First-principles data

[HSE06] AuNi₂Pt₃ (No. 123), under an applied pressure of 7.5 GPa (remark: doubtful): lowest zone-center optical phonon frequency (negative if imaginary) = -302.1 cm^-1
[r2SCAN] Sc₂LuS₄ (No. 12): lattice parameter along the a axis = 12.50 Å, lattice constant b = 3.724 Å, lattice parameter c = 6.417 Å, mass density = 4.448 g cm⁻³, average nearest-neighbor distance ⟨dNN⟩ = 2.577 Å, cell angle beta (conventional cell) = 100.7 °
[HSE06] ZnPb₃Se₂Te₂ (No. 160): mass density = 7.530 g cm⁻³, average nearest-neighbor distance ⟨dNN⟩ = 2.905 Å, lattice parameter along the a axis = 4.344 Å, lattice parameter c = 44.54 Å, mean Zn-site bond distance (CN = 6) = 2.961 Å
[HSE06] Zn₅S₂Se₂Te (No. 160): mean atomic volume = 23 Å³ per atom
[HSE06] Sn₂Pb₂Se₂TeS (No. 8), uniaxial strain ∥ [010]: +0.8%: mean atomic volume = 29 Å³ per atom
[HISS] UCdNAs (R-3m): largest atomic spin magnetic moment = 1.012 Bohr magnetons
[PBEsol] Na₂CsI₃ (No. 164): bulk modulus B = 14 GPa
[mBJ] BaCN2 (R-3m): calculated bandgap energy = 5.3 eV
[PBEsol] Al₃RuHf₂ (No. 166): mean atomic volume = 16 Å³ per atom
[optB86b-vdW] MgNb₂Sc (No. 123): mean magnitude of the group velocity on the Fermi surface = 2.672 10⁵ m/s
[r2SCAN] CdCsClBr₂ (No. 11): formation energy from the elements = -1.6 eV/atom
[PET-OMat-S (machine-learned potential)] Cs₂GeCl₅Br (No. 107) (remark: without LO-TO splitting): highest optical phonon frequency at Γ = 280 cm^-1
[HISS+SOC] TiHfGe₄ (No. 38): mean atomic volume = 17 Å³ per atom
[CHGNet 0.3.0 (machine-learned potential)] Cu₃Au₃Ti₂ZrHf₃ (No. 35), uniaxial strain ∥ [001]: +2.4%: E_strained − E_unstrained = 1.375 meV atom⁻¹, axial stress under uniaxial loading (tensile positive) = 0.940 GPa
[r2SCAN] IrCu3 (P63/mmc): near-Fermi-level density of states (DOS, window half-width ≈ 0.2 eV) = 0.891 states/eV per atom
[PET-MAD-S 1.6 (machine-learned potential)] InAgAt₄ (No. 82): mean atomic volume = 42 Å³ per atom